| Compound | Space group | Case | Theory | Average nearest-neighbor outward relaxation at the defect site [Å] | Largest atomic shift in the host crystal [Å] |
|---|---|---|---|---|---|
| ordered In₀.₂₅Ga₀.₅Al₀.₂₅P | P1 | In_Al (q = 0), 48-atom cell | DFT-r2SCAN | 0.142 | 0.144 |
| AlGa₅N₆ | Pm | V_Ga (q = 0) (site 1 of 5), 24-atom cell | DFT-r2SCAN | 0.191 | 0.226 |
| NiAu2Sb6 | P-31m | neutral Au vacancy, 27-atom cell | DFT-r2SCAN | -0.096 | 0.130 |
| CoZr₆Se₂ | P31m | V_Zr (q = 0) (11-fold site), 27-atom cell | DFT-r2SCAN | -0.042 | 0.146 |
| Ge13C | I-4m2 | neutral Ge vacancy (site 5 of 7), 28-atom cell | DFT-r2SCAN | -0.224 | 0.228 |
| Sc2ZrGaN | P4/mmm | neutral Sc vacancy, 30-atom cell | DFT-r2SCAN | 0.010 | 0.240 |
| Sn3GeSi6 | Cm | neutral Ge-on-Si antisite (site 1 of 6), 30-atom cell | DFT-r2SCAN | 0.035 | 0.039 |
| Al₆GaP₂As₅ | R3m | V_As (q = 0) (site 1 of 5), 42-atom cell | DFT-r2SCAN | -0.235 | 0.629 |
| Cu₂PdSc₈ | C2/m | V_Cu (q = 0), 33-atom cell | DFT-r2SCAN | -0.074 | 0.631 |
| CuAu₅ | P6̄2m | V_Cu (q = 0), 36-atom cell | DFT-r2SCAN | -0.003 | 0.020 |
| HfWO5 | Pm | neutral W vacancy (site 2 of 2), 28-atom cell | DFT-r2SCAN | 0.281 | 0.548 |
| ordered GeSe₀.₂₅Te₀.₇₅ | Cm | V_Te (q = 0) (site 2 of 2), 24-atom cell | DFT-r2SCAN | -0.419 | 2.050 |